Simulation summary

Within DFT (r2SCAN), Cs2Pu3RuO12 (space group C2/m) is found to have an effective electron mass at 11° to the c direction of 1.1 mₑ, a m_e*[010] of 2.6 mₑ and an effective electron mass at 11° to the a* axis of 4.9 mₑ.